According to GGA-PBEsol, Ga_Hg (site 1 of 3) in BeHg5Te6 (Cm) (site fraction 1/15) has a substitution energy of 0.2 eV. At the GGA-PBEsol level, As_Sn in A15 V3Sn (Pm-3n) (site fraction 1/8) shows a substitution energy of -1.6 eV. At the GGA-PBEsol level, As substituting for Ti (next to 10 Pd and 4 Ti) in Ti3Pd5 (P4/mmm) (1 in 12) shows a substitution energy of 1.3 eV. At the r2SCAN meta-GGA level, Ti_Y in YIrGa (Pnma) (site fraction 1/8) shows a substitution energy of 1.0 eV. According to r2SCAN meta-GGA, Cd_Au in Au2Cu13 (P-1) (site fraction 1/4) has a substitution energy of 0.4 eV. According to GGA-PBEsol, Pb substituting for Mg (14-fold site) in Mg3La4Ge (P4/mmm) (1 in 12) has a substitution energy of -1.2 eV. At the GGA-PBEsol level, Ca_Sb (6-fold site) in Sb4Te3 (R-3m) (site fraction 1/16) shows a substitution energy of -2.7 eV. According to HSE06 hybrid DFT, Bi_Sn in La3Y2Sn3 (P6_3/mcm) (site fraction 1/12) (remark: doubtful: it includes the strain energy of another functional's geometry) has a substitution energy of -0.3 eV. At the r2SCAN+D3(BJ) level, Cd_In in ordered In0.4Al0.6P (C2) (site fraction 1/6) shows a substitution energy of 1.5 eV. At the r2SCAN meta-GGA level, Ga_Ge in Mo4AlGeC2 (P-6m2) (site fraction 1/4) shows a substitution energy of -0.4 eV. At the GGA-PBEsol level, C_N (next to 1 Hf, 1 Ti and 4 Zr) in Hf2ZrTiN4 (P4mm) (site fraction 1/16) shows a substitution energy of 1.8 eV. According to GGA-PBEsol, In_Zn in Sr-hardystonite (Sr2ZnSi2O7) (site fraction 1/4) has a substitution energy of 2.2 eV. At the GGA-PBEsol level, Ni_Si in CoAl6Si2 (P31m) (site fraction 1/12) (remark: doubtful) shows a substitution energy of -1.1 eV. At the GGA-PBEsol level, Cl_Te in AgAlTe2 (I-42d) (site fraction 1/16) shows a substitution energy of 0.6 eV. At the r2SCAN+D3(BJ) level, Sb_Cd in Mg2CdZnSe4 (P3m1) (site fraction 1/4) shows a substitution energy of 3.0 eV. According to HSE06+D3(BJ), Sn_Bi in BiSb5Te9 (P3m1) (site fraction 1/4) (remark: doubtful: it includes the strain energy of another functional's geometry) has a substitution energy of 0.0 eV.